compound & case & functional & remark & result \\
\hline
F in place of one Rh atom 2.2 Å below the stepped Rh(211) surface & - & rev-vdW-DF2 & this method missed its lab check on pure metals & E$_{sub}$ (F from HF(g) − ½H$_2$(g), Rh to Rh(s)) 3.32 eV; seg. energy (ref. like site at depth 4.5 Å, negative favors this site) -0.35 eV \\
Ta substituting for one Mo atom at a depth of 3.1 Å in Si-terminated tetragonal MoSi$_2$(112) & - & rev-vdW-DF2 & this method missed its lab check on pure metals & substitution energy of Ta for Mo relative to bulk Ta and bulk Mo 0.45 eV; seg. energy (ref. like site at depth 5.0 Å, negative favors this site) -0.06 eV \\
Cu(110) with one Cu atom 3.7 Å below the surface replaced by W & - & r2SCAN+rVV10 on rescaled rev-vdW-DF2 geometries & the same calculation in rev-vdW-DF2 missed its lab check on pure metals & substitution energy of W for Cu relative to bulk W and bulk Cu 2.26 eV \\
substitutional Cu atom in the top layer of Ru(10-10) & - & rev-vdW-DF2 & this method missed its lab check on pure metals & substitution energy of Cu for Ru relative to bulk Cu and bulk Ru -0.25 eV; seg. energy (ref. like site at depth 4.6 Å, negative favors this site) -1.10 eV \\
single Zn-for-Ir substitution 0.8 Å under the terminating Si plane of IrSi(011) & axes b < a < c & BEEF-vdW on rescaled rev-vdW-DF2 geometries & the same calculation in rev-vdW-DF2 missed its lab check on pure metals & substitution energy of Zn for Ir relative to bulk Zn and bulk Ir 0.68 eV \\
one boron atom incorporated on the nickel sublattice of NiSi at 3.3 Å below the Ni/Si-terminated (010) face & axes b < a < c & RPBE on rescaled rev-vdW-DF2 geometries & the same calculation in rev-vdW-DF2 missed its lab check on pure metals; metastable, as the impurity lies lower away from the site & substitution energy ΔE$_{sub}$ (B source: BH$_3$ gas minus 3/2 H$_2$, Ni sink: bulk ferromagnetic Ni) 1.89 eV; seg. energy (ref. like site at depth 5.0 Å, negative favors this site) -0.11 eV \\
Br_Si in TiSi$_2$(111) (C54 phase, Si termination, depth 3.1 Å) & axes a < b < c & r2SCAN+rVV10 on rescaled rev-vdW-DF2 geometries & the same calculation in rev-vdW-DF2 missed its lab check on pure metals; the clean surface is partly reconstructed & E$_{sub}$ (Br from HBr(g) − ½H$_2$(g), Si to Si(s)) 2.34 eV; seg. energy (ref. like site at depth 4.4 Å, negative favors this site) -0.01 eV \\
O substituting for one Ni atom at a depth of 4.2 Å in Al/Ni-terminated NiAl(110) & O relaxes off the site & rev-vdW-DF2 & this method missed its lab check on pure metals & E$_{sub}$ (O vs. H$_2$O(g) − H$_2$(g), Ni vs. FM solid Ni) 1.08 eV \\